Computed values

| Formula | Symmetry | System | Functional | Remark | Result |
|---|---|---|---|---|---|
| Rh atom inserted into amorphous HfAl2O5 | - | charge q = +2, EF − E_VBM = Eg/2, mean of the per-cell minimum-energy sites | HSE06 on r²SCAN geometries | not checked against measurements; a learned potential made the glass; the glass settled further in some cells | E_sol vs. isolated Rh atom -2.25 eV |
| the gas-phase ligand exchange IrCl(CO)3 + SiH(CH3)3 → IrH(CO)3 + SiCl(CH3)3 | - | - | r²SCAN-D4//ωB97X-D3(BJ) | not checked against measurements | enthalpy change at 298 K from the separated reactants to the singlet activated complex of step 2 of 2 24.5 kJ mol⁻¹ |
| surface step MoO2Br2* + Al* → MoO2Br* + AlBr* on an Mo(110) slab carrying 14.3 preadsorbed Al atoms per nm² | - | periodic surface cell of 1.12 square nanometres | rev-vdW-DF2 | this method missed its lab check on clean surfaces' barriers; an adsorbed state may be short-lived; it may split as it lands | E_act vs. separately adsorbed reactants 0.50 eV |
| wurtzite AlN | - | (Li_{Al} + Ge_{Al}) complex, charge 0, spin 1/2, about Cs symmetry, nucleus: Al with 4 N at 1.87 to 1.91 Å, 1.89 Å from the atom with the most spin, mean of 2 alike | DFT-HSE06 | the isotropic part lacks core polarization | smallest-magnitude principal value of the ²⁷Al hyperfine tensor -25.0 MHz; intermediate-magnitude principal value of the ²⁷Al hyperfine tensor -27.6 MHz; largest-magnitude principal value of the ²⁷Al hyperfine tensor -28.4 MHz |
| wet-etch step in which aqueous Cl⁻ breaks the Ti-N bond of Ti(OH)3-NHTi(OH)3 (a surface cluster model of surface-oxidized titanium nitride) | - | explicit solvation by 3 further H2O, 1 mol dm⁻³ etchant, mechanism in which the metal first coordinates the new ligand | PBE0-D3(BJ)/SMD//B3LYP-D4 | this method missed its lab check; the change with temperature is unreliable; the metal has fewer neighbors than in many solids, so may react far more easily than its film; the metal may hold too few waters; ωB97M-V's barriers on metals are below measured ones; forms with a further bridge, which can be much lower, were left out | log10 of the per-bond transition state theory rate in s⁻¹ at 80 °C in 1 M etchant 8.7 |
| 0.25 ML O(hcp)/Ru(0001)-(2×2) | - | surface Ru atom (bonded to O and 9 Ru, and to Zn of the adsorbate; 1.2 Å below the adsorbate-free surface's top heavy atom) beside intact adsorbed ZnEt2, θ = 0.57 nm⁻² | RPBE ΔSCF on r²SCAN+rVV10 geometries | its lab check passed, but had no case like this; at best metastable, as a reacted form is lower | Ru 3d5/2 core-level binding energy (CLBE, Fermi-level reference, aligned to one measured peak) 279.98 eV; ΔBE(Ru 3d5/2) vs. the substrate peak -0.01 eV |
| baddeleyite (ZrO2) | - | (Y_{Zr} + Nb_{Zr}) complex, charge +1, spin 1/2, about C1 symmetry, nucleus: Nb with 7 O at 1.89 to 2.28 Å, part of the defect, 3.69 Å from the atom with the most spin | r²SCAN on HSE06 geometries | transition-metal guests' couplings missed their lab check; in a test radical the isotropic part was over 25% off the all-electron value | ⁹³Nb isotropic hyperfine coupling constant -2.32 MHz; anisotropic hyperfine constant b of ⁹³Nb (A∥ = a + 2b) 0.31 MHz |
| periclase (MgO) | - | point defect Rh_{Mg}, total magnetic moment 0 μB for q = +1 and 1 μB for q = 0 | DFT-r2SCAN | such barriers missed their lab check, and real ones can be far lower | Marcus barrier for electron capture in charge state +1 0.21 eV; classical hole trapping barrier from configuration-coordinate potential energy curves, defect charge 0 before capture 0.53 eV; non-radiative hole-capture barrier by Marcus theory, starting from charge state 0 0.39 eV |
| Hf–N bond cleavage in Hf(OH)3-NHHf(OH)3 (a cluster model of an oxidized hafnium nitride surface) by H3PO4 in aqueous solution | - | explicit solvation by 3 further H2O, 1 mol dm⁻³ etchant, mechanism in which the metal first coordinates the new ligand | PBE0-D3(BJ)/SMD//B3LYP-D4 | this method missed its lab check; no saddle was found, so a constrained structure stands in for it; includes the metal's uptake of water; the metal may hold too few waters; forms with a further bridge, which can be much lower, were left out | Gibbs free energy of TS3 (Hf-N bond cleavage) relative to the separated reactants at 25 °C -150.0 kJ mol⁻¹ |
| wurtzite GaN | - | (N_{i} + Fe_{Ga}) complex, charge +1, spin 5/2, about C1 symmetry, nucleus: Ga with 4 N at 1.89 to 1.91 Å, 3.63 Å from the atom with the most spin | PBEsol on HSE06 geometries | a state with opposed spins is lower; not HSE06's ground state | ⁶⁹Ga quadrupole coupling constant 41.2 MHz; Voronoi atomic spin population ρ -0.001 electrons |
| reaction AlH3(N(CH3)3)* → AlH3* + N(CH3)3* on Al/Sc-terminated Al3Sc(111) precovered with 2.5 acac per nm² | - | 2.03 nm² cell, acac: acetylacetonate | harmonic transition-state theory on r²SCAN+rVV10//rev-vdW-DF2 | the same calculation in rev-vdW-DF2 missed its lab check on clean surfaces' barriers; the barrier may be too high, as the path starts above the reactants' lowest state; may be too fast, as any rise to the separated fragments isn't counted | base-10 logarithm of the reaction probability per incident gas molecule at 300 °C, if not blocked by the layer -9.5 |
| hexagonal La2O3 | - | substitutional vanadium impurity at the lanthanum site, charge +1, spin 1/2, about Cs symmetry, nucleus: O with 1 V at 1.77 Å and 3 La at 2.61 to 2.72 Å, 1.77 Å from the atom with the most spin, mean of 2 alike | DFT-HSE06 | - | ¹⁷O isotropic hyperfine coupling constant 4.43 MHz; uniaxial hyperfine constant b of the oxygen-17 nucleus (A∥ = a + 2b) -2.76 MHz; ¹⁷O CQ 0.91 MHz; asymmetry parameter η 0.63; Voronoi atomic spin population ρ -0.016 electrons; net s-electron spin within the atom's projector augmented-wave sphere -0.001 electrons |
| polar orthorhombic (Pca21) HfO2 with Sr on 3.12% of the cation sites, compensating vacancies on 1.56% of the O sites and uncompensated vacancies on 1.56% of the O sites | - | stress-free, one quasi-random Hf31SrO62 cell, uniform polarization reversal with the polar and spacer layers swapping roles | DFT-r2SCAN | not checked against measurements | end-point energy difference of the switching path (final minus initial) at fixed dopant arrangement 24.9 meV per formula unit; ½ΔP on switching, c-axis component 47.8 μC/cm² |
| single H atom adsorbed on Ir(100) | - | - | transition-state theory on r²SCAN+rVV10 | this method missed its lab check on barriers; only a scale, as the barrier is under 3 kT | adatom hop rate per path along the easy diffusion direction at 250 °C 1.2e+12 s⁻¹; adatom hop rate per path along the easy diffusion direction at 400 °C 2.3e+12 s⁻¹ |
| β-Si3N4(0001) with 6.0 F and 6.0 NH per nm² | - | surface F atom (bonded to Si, and to Al of the adsorbate; level with the adsorbate-free surface's top heavy atom) beside intact adsorbed AlCl3, coverage 0.67 per nm² | HSE06 ΔSCF on r²SCAN+rVV10 geometries | its lab check passed, but had no case like this | EB(F 1s) (adsorbate-free surface E_vac = 0, calibrated to one experimental line) 693.41 eV |
| amorphous form of In2O3 | - | O atom (bonded to 3 In; 2.90 Å from the defect) at interstitial H (charge -1; as H on metal; nearest metals In at 1.9 Å, In at 2.0 Å, In at 2.8 Å, In at 3.0 Å and In at 3.3 Å) | DFT-r2SCAN | not checked against measurements; a learned potential made the glass; usually not the lowest form at this charge; without the cell's charged background, about 0.2 eV higher per unit of positive charge; with the core hole its sign may differ | initial-state O 1s core-level binding energy shift relative to the O average in the defect-free film -0.06 eV; initial-state ΔBE(O 1s) vs. the same atom without the defect -0.18 eV |
| H-terminated Ge(100)-(2×1) (one H per dimer atom) | - | band of the skeletal bend at N bonded to two C and Ge (mixed with the skeletal bend at Ge bonded to three Ge and N; the higher in wavenumber of 2 such; one mode per cell) at the reacting site after the step Ge-H* + Hf(NEtMe)4 → Ge-NEtMe* + HfH(NEtMe)3, slab model with a cell area of 1.3 nm² | r²SCAN+rVV10 | the product may have lower forms | harmonic normal-mode frequency 373 cm^-1; harmonic wavenumber with deuterium substituted for hydrogen 324 cm^-1 |
| zinc-blende Si0.5Ge0.5 | No. 216 | (O_{i} + P_{Ge}) complex, an ordered alloy, charge +1, Cs symmetry, local vibrational mode: the 3rd highest of 7, mainly a stretch of Si-P | PBEsol at r²SCAN's lattice | - | harmonic wavenumber for a supercell of 64 lattice sites with single-k-point sampling 447 cm^-1 |
| SiC | No. 186 | Si self-interstitial at the Si-core basal 90° Shockley partial, 4H polytype, Burgers vector 1/3⟨1-100⟩, line along ⟨11-20⟩, glide plane (0001), core structure: glide set, with the single-period reconstruction, one defect per 12.3 Å of line | DFT-r2SCAN | this method missed its lab check in Si; may include the metastable core's own relaxation | defect–dislocation binding energy at midgap EF, q = 0 at the core and q = +2 in the bulk, positive for attraction 4.18 eV; dislocation binding energy of the defect with charge +2, positive if attractive 3.66 eV; dislocation binding energy of the defect with charge +1, positive if attractive 4.58 eV; dislocation binding energy of the defect with charge 0, positive if attractive 5.18 eV |
| 2H-WSe2 (P63/mmc) with a substitutional S_Se density of 6.7×10²⁰ cm⁻³ (2.08% of the Se sublattice) | - | layered bulk, neutral dopants in a periodic supercell, undoped r2SCAN+rVV10 lattice parameters, without SOC | LAK on r²SCAN+rVV10 geometries | not checked against measurements | shift of the valence band maximum on doping, referenced to the host atomic cores 0.007 eV; valence-band-edge spectral weight after doping 100 %; S-projected weight of the valence-band edge 0.7 %; shift of the conduction band minimum on doping, referenced to the host atomic cores 0.007 eV; fraction of spectral weight preserved at the conduction band edge 100 %; CBM weight on S 0.5 % |
| an N vacancy with added O near the interface of Si3N4 on the polar faces of GaN | - | 1.4 Å into the GaN from interface 1, the Ga face, (0001), of GaN against Si3N4 | DFT-r2SCAN | one site in one model; shallow levels aren't counted | stable charge state across the GaN band gap 1 e |
| rhombohedral LaAlO3 | R-3c | Hf on Al's site next to Mg on Al's site, charge 0 | DFT-r2SCAN | such values missed their lab check | initial-state chemical shift of the oxygen 1s binding energy for one atom 0.4 Å from the centre of the defect, referenced to the perfect lattice 0.06 eV; mean O 1s BE shift vs. defect-free bulk in the initial-state approximation (2 atoms 2.6 Å from the defect centre, lower-valued of 2 groups at this distance) -0.33 eV; initial-state O 1s core-level binding energy shift relative to the pristine crystal, averaged over 2 atoms at 2.6 Å from the defect center (higher value of 2 inequivalent site types at that distance) 0.41 eV; initial-state O 1s core-level shift (CLS) in binding energy vs. pristine bulk, mean over 2 atoms 2.9 Å from the defect centre -0.42 eV; initial-state O 1s core-level shift (CLS) in binding energy vs. pristine bulk, mean over 2 atoms 3.0 Å from the defect centre 0.37 eV; initial-state O 1s BE shift vs. pristine bulk (one atom at 3.9 Å from the defect center, lower-valued of 2 distinct environments there) -0.34 eV |
| an O vacancy near the interface of amorphous HfO2 on amorphous Al2O3 | - | 5.5 Å into the amorphous HfO2 from interface 1, at a site bonded to 3 Hf | DFT-r2SCAN | one site in one model; not converged with the cell's size; a lower structure may be missing; the same calculation in HSE06 missed its lab check | Hubbard U of the defect level, U_eff, with q = +1 as the middle charge state -0.44 eV |
| amorphous SiO2 film with Mo(110) top and bottom electrodes and 1.8 × 10¹⁴ cm⁻² of extra oxygen | - | interstitial C (0.3 Å outside the electrode's outer plane; nearest its centre are C at 0.0 Å, Mo at 2.0 Å and Mo at 2.0 Å) in a stack | PBEsol on r²SCAN geometries | atoms' shifts narrowly missed their lab check; one small model of the interface; the stack has a lower, rebuilt form | defect-induced chemical shift of the molybdenum 3d binding energy (initial state, one atom, lower-valued of 2 environments at 2.0 Å from the defect centre) -0.21 eV; defect-induced Mo 3d core-level binding energy shift (initial-state approximation, single atom at 2.0 Å from the defect centre, higher-valued of 2 groups there) 0.19 eV; defect-induced chemical shift of the molybdenum 3d binding energy (initial state, one atom, lower-valued of 2 environments at 2.1 Å from the defect centre) 0.05 eV; defect-induced Mo 3d core-level binding energy shift (initial-state approximation, single atom at 2.1 Å from the defect centre, higher-valued of 2 groups there) 0.21 eV; initial-state contribution to the defect-induced Mo 3d binding-energy shift of an atom 2.5 Å from the defect's center 0.05 eV; initial-state contribution to the defect-induced O 1s binding-energy shift of an atom 3.6 Å from the defect's center -0.02 eV |